Computed values

Formula	Space group	System	Theory	Remark	Result
TaNb₇N₅	Amm2	neutral Nb vacancy (site 3 of 4), relative to the pure elements, supercell of 26 atoms	optPBE-vdW	doubtful: it includes the strain energy of another functional's geometry	E_form 1.7 eV
LiCu2TaS4	P-42m	-	DFT (PBEsol)	-	ΔHf -0.8 eV per atom
Nb₂Ir₉Rh	P4/mmm	Au dopant on an Ir site (site 2 of 4), 2.78% Au-doped	HSE06 hybrid DFT	-	near-Fermi-level density of states (DOS, window half-width ≈ 0.4 eV) 0.565 states/eV per atom
In₆NSb₂PAs₂	Cm	-	MS-PBEl	doubtful: it includes the strain energy of another functional's geometry	mixing energy relative to In₆NP₃As₂ and In₆NSb₃As₂ in the Cm structure 8.867 meV/atom
In6GaSb7	P1	neutral In vacancy (site 4 of 6), 28-atom cell, from the pure elements	r2SCAN meta-GGA	-	E_form 2.8 eV
Hf₅RhSb₂(101) slab	I4/mcm	9.8 Å thick layer	DFT (PBEsol)	-	near-Fermi-level density of states (DOS, window half-width ≈ 0.2 eV) 1.007 states/eV per atom
CN	Pnnm	-	M06-SX	-	computed max. energy gap near EF 5.732 eV; computed E_LUMO − E_HOMO 5.732 eV
W₃Mo	I4/mmm	neutral W vacancy (site 3 of 3), 32-atom supercell	r2SCAN meta-GGA	-	mean outward relaxation of the nearest neighbours around the defect -0.026 angstrom; maximum host-atom displacement 0.039 angstrom
Sr₃Ni₄Sb₄	I4̄2m	Ca dopant on a Sr site, 1 of 9 replaced	DFT-LDA	doubtful: it includes the strain energy of another functional's geometry	substitution energy E_sub -0.1 eV
palmierite-type Ba3Nb2O8	R-3m	H substituting for O (2-fold site), 1 in 16	DFT (PBEsol)	-	total magnetic moment per cell 1 μ_B; maximum atom-resolved spin moment 0.220 μ_B
In₂Al₂NAs₃	P4̄m2	-	PET-OMat-S+D3(BJ) (machine-learned potential)	-	volume 22 Å^3/atom
ZrTaAlC(101̄0) slab	P6₃mc	5.5 Å thick layer	r2SCAN meta-GGA	-	mean NN distance 2.313 angstrom; z_max − z_min of the slab's atomic positions 5.625 angstrom; shortest interatomic distance d_min 2.106 angstrom
NiBi (nickel bismuthide)	Cmcm	(100)-oriented surface, 9.2 Å thick layer	r2SCAN meta-GGA	-	γ_surf 0.7 J/m^2
β-GaS	P63/mmc	Cr substituting for Ga, 1 in 16	r2SCAN+D3(BJ)	-	total magnetic moment per cell 2.998 μ_B; maximum atom-resolved spin moment 3.156 μ_B
Ni3Si	Pm-3m	Mo substituting for Si, 1 in 8	r2SCAN meta-GGA	-	a-axis length 3.482 angstrom; average distance from the dopant site to its 12 nearest neighbors 2.485 angstrom; relative variation of the volume per atom 1.546 %
YNi₂Zn₄	I4/mmm	-	DFT (PBEsol)	-	bulk modulus B0 122 GPa
TaRhCu₂Ni₂	Imm2	-	DFT (PBEsol)	-	polycrystalline longitudinal elastic wave velocity vl 5.640 km/s; transverse sound velocity vt of the polycrystalline aggregate 2.993 km/s; Debye temperature from elastic constants 433.7 K
La₃Pt₂Cu₄(110) slab	C2/m	7.9 Å thick layer	DFT (PBEsol)	-	work function φ 3.3 eV
MgZnSi₂O₆(001) slab	C2/c	7.4 Å thick layer	HSE06 hybrid DFT	-	γ_surf 1.4 J/m^2
Ta₂CrFe₃	R3̄m	neutral Cr vacancy, 24-atom supercell	DFT (PBEsol)	-	near-Fermi-level density of states (DOS, window half-width ≈ 0.4 eV) 1.267 states/eV per atom; spin polarisation in the vicinity of the Fermi level -8.93 %; total magnetic moment per cell 8.167 μ_B; maximum atom-resolved spin moment 0.976 μ_B
BaMoO₄ (barium molybdate(VI))	C2/c	Ge dopant on a Mo site, 1 of 4 replaced	r2SCAN meta-GGA	-	a-axis length 7.964 angstrom; lattice constant b 12.72 angstrom; lattice constant c 5.652 angstrom; average distance from the dopant site to its 4 nearest neighbors 1.762 angstrom; relative variation of the volume per atom -0.139 %
A15 Nb₃Au	-	Sb dopant on a Nb site, 2.08% Sb-doped	r2SCAN+SOC	-	near-Fermi-level density of states (DOS, window half-width ≈ 0.4 eV) 1.047 states/eV per atom
Ti₂GaN	P6₃/mmc	Au dopant on a Ga site, 1 of 8 replaced	r2SCAN meta-GGA	-	near-Fermi-level density of states (DOS, window half-width ≈ 0.4 eV) 0.416 states/eV per atom
WMoSe₄	R3m	neutral Se vacancy (site 3 of 4), relative to the pure elements, supercell of 24 atoms	DFT-LDA	doubtful: it includes the strain energy of another functional's geometry	E_form 3.4 eV